Calculated properties

Compound; Case; Theory; Remark; Result
abstraction Pt(CH3)2(CO)2(g) + H(g) → Pt(CH2)(CH3)(CO)2(g) + H2(g); -; CCSD(T)//ωB97X-D3(BJ); the same calculation in ωB97M-V missed its lab check on transition metals' reaction enthalpies; enthalpy of reaction at 298 K -28.0 kJ/mol
gas-phase reaction SiClI3 → SiClI2 + I; -; PBE0-D3(BJ); -; "reaction enthalpy at 298 K 271.9 kJ/mol; molar reaction entropy at 298 K, 1 bar 150 J/(mol K)"
the gas-phase reaction TaCl4(NMe2) → TaHCl4 + MeN=CH2; -; ωB97M-V//PBE0-D3(BJ); not checked against measurements; "reaction enthalpy at 298 K 205.6 kJ/mol; Gibbs free energy of reaction at 298 K and 1 bar 157 kJ/mol; Gibbs free energy of reaction at 500 K and 1 bar 122 kJ/mol; Gibbs free energy of reaction at 700 K and 1 bar 89 kJ/mol"
abstraction reaction ZnCl2 + SiH3 → ZnCl + SiH3Cl in the gas phase; -; CCSD(T)//ωB97X-D3(BJ); -; enthalpy of reaction at 298 K -13.4 kJ/mol
gas-phase reaction SiH2(NEt2)2 + H2O → SiH(NEt2)2(OH) + H2; -; CCSD(T)//PBE0-D3(BJ); -; reaction enthalpy at 298 K -103.6 kJ/mol
HI oxidative addition to [Ru(dmbd)(CO)2] forming [RuH(dmbd)I(CO)2] in the gas phase; dmbd: 2,3-dimethylbutadiene; PW6B95-D3(BJ)//ωB97X-D3(BJ); "the same calculation in ωB97M-V missed its lab check on transition metals' reaction enthalpies; a species has a lower, rearranged form; the path may end in a higher isomer of the product"; enthalpy of reaction at 298 K -143.5 kJ/mol
the gas-phase addition MoO2Br2 + NH3 → Mo(NH2O)(OH)Br2; -; CCSD(T)//ωB97X-D3(BJ); not checked against measurements; enthalpy of reaction at 298 K 220.7 kJ/mol
gas-phase reaction TaF4(NHtBu) → TaF4(NH2) + Me2C=CH2; -; ωB97M-V//PBE0-D3(BJ); not checked against measurements; "reaction enthalpy at 298 K 64.8 kJ/mol; Gibbs free energy of reaction at 298 K and 1 bar 11 kJ/mol; Gibbs free energy of reaction at 500 K and 1 bar -27 kJ/mol; Gibbs free energy of reaction at 700 K and 1 bar -66 kJ/mol"
gas-phase protolysis Cu(Me-amd) + CH3OH → Cu(CH3O) + HMe-amd; HMe-amd: N,N'-dimethylacetamidine, Me-amd: N,N'-dimethylacetamidinate; r2SCAN-D4//ωB97X-D3(BJ); the same calculation in ωB97M-V missed its lab check on transition metals' reaction enthalpies; enthalpy of reaction at 298 K 47.1 kJ/mol
RhCl(CO)2 + SiH2Cl2 → RhH(CO)2 + SiHCl3 (gas-phase ligand exchange); -; ωB97M-V//ωB97X-D3(BJ); not checked against measurements; "enthalpy of reaction at 298 K -14.3 kJ/mol; reaction Gibbs free energy (T = 100 °C, p = 1 bar) -15.8 kJ/mol; reaction Gibbs free energy (T = 200 °C, p = 1 bar) -16.5 kJ/mol; reaction Gibbs free energy (T = 300 °C, p = 1 bar) -17.2 kJ/mol; reaction Gibbs free energy (T = 400 °C, p = 1 bar) -18.1 kJ/mol"
the gas-phase protolysis WCl5 + N2H4 → W(NH2NH)Cl4 + HCl; -; PW6B95-D3(BJ)//ωB97X-D3(BJ); "the same calculation in ωB97M-V missed its lab check on transition metals' reaction enthalpies; strong spin-orbit coupling is left out"; enthalpy of reaction at 298 K -46.9 kJ/mol
the gas-phase reaction Al(C2H5)2(EtCp) → Al(C2H5)2(CH3) + cyclo[C(CH2)CHCHCHCH]; -; PBE0-D3(BJ); not checked against measurements; "reaction enthalpy at 298 K 172.3 kJ/mol; molar reaction entropy at 298 K, 1 bar 203 J/(mol K)"
bimolecular gas-phase insertion step SiCl2 + MoCl5 → Mo(SiCl3)Cl4; -; CCSD(T)//ωB97X-D3(BJ); the same calculation in ωB97M-V missed its lab check on transition metals' reaction enthalpies; enthalpy of reaction at 298 K -187.3 kJ/mol
gas-phase reaction WOI3 → WOI2 + I; -; PBE0-D3(BJ); not checked against measurements; "reaction enthalpy at 298 K 241.8 kJ/mol; molar reaction entropy at 298 K, 1 bar 127 J/(mol K)"
gas-phase reaction Si(CH3)3(OC(CH3)(CHC(CH3)(O))) → Si(CH3)3(OH) + CH3C(O)CHCCH2; -; PBE0-D3(BJ); not checked against measurements; "reaction enthalpy at 298 K 137.8 kJ/mol; molar reaction entropy at 298 K, 1 bar 188 J/(mol K)"
gas-phase silylation Al(CH3CH(CH3)O)(CH3)2 + SiH4 → Al(SiH3)(CH3)2 + CH3CH(CH3)OH; -; CCSD(T)//ωB97X-D3(BJ); not checked against measurements; enthalpy of reaction at 298 K 146.3 kJ/mol